Simulation summary

r²SCAN predicts that Mg₂Ir₃Ge (magnesium iridium germanide) (#166) has an interband imaginary permittivity ε″ at 3 eV of 13 and an interband imaginary permittivity ε″ at 5 eV of 5.3.
r²SCAN gives La3AuGa2 (P4/mmm) an interband imaginary permittivity ε″ at 0.5 eV of 40, an interband imaginary permittivity ε″ at 0.75 eV of 33, an interband imaginary permittivity ε″ at 1 eV of 42, an interband imaginary permittivity ε″ at 1.25 eV of 40, an interband imaginary permittivity ε″ at 1.5 eV of 37 and an interband imaginary permittivity ε″ at 2 eV of 20.
r²SCAN predicts that YIr₆Ge₄ (yttrium iridium germanide) (#187) has an interband imaginary permittivity ε″ at 3 eV of 17 and an interband imaginary permittivity ε″ at 5 eV of 10.
r²SCAN predicts that Zr3Rh4In (Pmma) has an interband imaginary permittivity ε″ at 3 eV of 19 and an interband imaginary permittivity ε″ at 5 eV of 14.
r²SCAN gives Zr4C2PS (P-6m2) an interband imaginary permittivity ε″ at 3 eV of 14 and an interband imaginary permittivity ε″ at 5 eV of 9.7.
r²SCAN gives BaPd2InSi (P4/nmm) an interband imaginary permittivity ε″ at 0.5 eV of 68, an interband imaginary permittivity ε″ at 0.75 eV of 46, an interband imaginary permittivity ε″ at 1 eV of 36, an interband imaginary permittivity ε″ at 1.25 eV of 25, an interband imaginary permittivity ε″ at 1.5 eV of 16 and an interband imaginary permittivity ε″ at 2 eV of 13.
r2SCAN+rVV10 predicts that AtS₈Ta₂ (#97) has an interband imaginary permittivity ε″ at 3 eV of 7.7 and an interband imaginary permittivity ε″ at 5 eV of 7.0.
r²SCAN gives intermetallic Y₂Ni₂Sn (#71) an interband imaginary permittivity ε″ at 3 eV of 10 and an interband imaginary permittivity ε″ at 5 eV of 7.8.
r²SCAN predicts that Sc2Pt2Zn15 (R-3m) has an interband imaginary permittivity ε″ at 0.5 eV of 118, an interband imaginary permittivity ε″ at 0.75 eV of 83, an interband imaginary permittivity ε″ at 1 eV of 47, an interband imaginary permittivity ε″ at 1.25 eV of 30, an interband imaginary permittivity ε″ at 1.5 eV of 22 and an interband imaginary permittivity ε″ at 2 eV of 15.
r²SCAN gives Sc6Ru5Ge (Immm) an interband imaginary permittivity ε″ at 0.5 eV of 100, an interband imaginary permittivity ε″ at 0.75 eV of 67, an interband imaginary permittivity ε″ at 1 eV of 33, an interband imaginary permittivity ε″ at 1.25 eV of 23, an interband imaginary permittivity ε″ at 1.5 eV of 18 and an interband imaginary permittivity ε″ at 2 eV of 14.
r²SCAN gives intermetallic Ag₃ZnGa₇ (#12) an interband imaginary permittivity ε″ at 0.5 eV of 142, an interband imaginary permittivity ε″ at 0.75 eV of 97, an interband imaginary permittivity ε″ at 1 eV of 62, an interband imaginary permittivity ε″ at 1.25 eV of 51, an interband imaginary permittivity ε″ at 1.5 eV of 39 and an interband imaginary permittivity ε″ at 2 eV of 26.
r²SCAN predicts that intermetallic TaNiRhPt (#119) has an interband imaginary permittivity ε″ at 0.5 eV of 57, an interband imaginary permittivity ε″ at 0.75 eV of 34, an interband imaginary permittivity ε″ at 1 eV of 29, an interband imaginary permittivity ε″ at 1.25 eV of 28, an interband imaginary permittivity ε″ at 1.5 eV of 23 and an interband imaginary permittivity ε″ at 2 eV of 21.
r²SCAN gives Sr2YPd9 (R-3m) an interband imaginary permittivity ε″ at 3 eV of 12 and an interband imaginary permittivity ε″ at 5 eV of 5.2.
r²SCAN gives intermetallic Ag₂AuSn₂ (#2) an interband imaginary permittivity ε″ at 0.5 eV of 52, an interband imaginary permittivity ε″ at 0.75 eV of 55, an interband imaginary permittivity ε″ at 1 eV of 53, an interband imaginary permittivity ε″ at 1.25 eV of 32, an interband imaginary permittivity ε″ at 1.5 eV of 26 and an interband imaginary permittivity ε″ at 2 eV of 17.
r²SCAN predicts that Ti₆Bi₂N (titanium bismuth nitride) (#164) has an interband imaginary permittivity ε″ at 0.5 eV of 76, an interband imaginary permittivity ε″ at 0.75 eV of 50, an interband imaginary permittivity ε″ at 1 eV of 37, an interband imaginary permittivity ε″ at 1.25 eV of 32, an interband imaginary permittivity ε″ at 1.5 eV of 28 and an interband imaginary permittivity ε″ at 2 eV of 18.
r2SCAN+rVV10 gives SrLa2GeN (P4/mmm) an interband imaginary permittivity ε″ at 0.5 eV of 19, an interband imaginary permittivity ε″ at 0.75 eV of 16, an interband imaginary permittivity ε″ at 1 eV of 9.8, an interband imaginary permittivity ε″ at 1.25 eV of 6.3, an interband imaginary permittivity ε″ at 1.5 eV of 8.8 and an interband imaginary permittivity ε″ at 2 eV of 12.
r²SCAN gives intermetallic Nb₆VMo (#139) an interband imaginary permittivity ε″ at 0.5 eV of 117, an interband imaginary permittivity ε″ at 0.75 eV of 70, an interband imaginary permittivity ε″ at 1 eV of 34, an interband imaginary permittivity ε″ at 1.25 eV of 25, an interband imaginary permittivity ε″ at 1.5 eV of 21 and an interband imaginary permittivity ε″ at 2 eV of 22.
r²SCAN predicts that Ag₂AsS₄Sb (#74) has an interband imaginary permittivity ε″ at 0.5 eV of 0.02, an interband imaginary permittivity ε″ at 0.75 eV of 0.04, an interband imaginary permittivity ε″ at 1 eV of 0.59, an interband imaginary permittivity ε″ at 1.25 eV of 11, an interband imaginary permittivity ε″ at 1.5 eV of 12 and an interband imaginary permittivity ε″ at 2 eV of 27.
r²SCAN gives GeIr₂SiY (#129) an interband imaginary permittivity ε″ at 3 eV of 11 and an interband imaginary permittivity ε″ at 5 eV of 8.8.
r²SCAN predicts that intermetallic YZn₂In₂ (#139) has an interband imaginary permittivity ε″ at 3 eV of 21 and an interband imaginary permittivity ε″ at 5 eV of 5.4.
r²SCAN predicts that intermetallic SrYPt₁₀ (#47) has an interband imaginary permittivity ε″ at 0.5 eV of 92, an interband imaginary permittivity ε″ at 0.75 eV of 51, an interband imaginary permittivity ε″ at 1 eV of 54, an interband imaginary permittivity ε″ at 1.25 eV of 37, an interband imaginary permittivity ε″ at 1.5 eV of 29 and an interband imaginary permittivity ε″ at 2 eV of 21.
r²SCAN predicts that HfFeCoSi₂ (hafnium iron cobalt silicide) (#119) has an interband imaginary permittivity ε″ at 0.5 eV of 47, an interband imaginary permittivity ε″ at 0.75 eV of 35, an interband imaginary permittivity ε″ at 1 eV of 24, an interband imaginary permittivity ε″ at 1.25 eV of 25, an interband imaginary permittivity ε″ at 1.5 eV of 17 and an interband imaginary permittivity ε″ at 2 eV of 15.
r²SCAN predicts that KTiS₂ (potassium titanium sulfide) (#160) has an interband imaginary permittivity ε″ at 0.5 eV of 24, an interband imaginary permittivity ε″ at 0.75 eV of 7.9, an interband imaginary permittivity ε″ at 1 eV of 2.5, an interband imaginary permittivity ε″ at 1.25 eV of 0.57, an interband imaginary permittivity ε″ at 1.5 eV of 0.11 and an interband imaginary permittivity ε″ at 2 eV of 0.61.
r²SCAN gives intermetallic SrAl₈ (#139) an interband imaginary permittivity ε″ at 0.5 eV of 163, an interband imaginary permittivity ε″ at 0.75 eV of 96, an interband imaginary permittivity ε″ at 1 eV of 74, an interband imaginary permittivity ε″ at 1.25 eV of 56, an interband imaginary permittivity ε″ at 1.5 eV of 49 and an interband imaginary permittivity ε″ at 2 eV of 34.